Simulation summary

1. CH₃CH₂OH* → CH₃CH₂O* + H* on Ru(0001) with 1.9 chd per nm², 1.59 nm² cell, chd: 1,3-cyclohexadiene: RPBE//rev-vdW-DF2 (remark: the clean surface's cell may differ in width) transition-state energy relative to that on the clean surface, both referenced to the gas phase 0.10 eV
2. reaction Ir(MeCp)(cod)* → Ir(MeCp)* + cod* on Ir(111) precovered with 7.4 O per nm², 1.61 nm² cell, cod: 1,5-cyclooctadiene: RPBE//rev-vdW-DF2 (remark: DFT didn't follow the whole path; it binds differently on the clean surface; the clean surface's value is doubtful) transition-state energy relative to that on the clean surface, both referenced to the gas phase -0.35 eV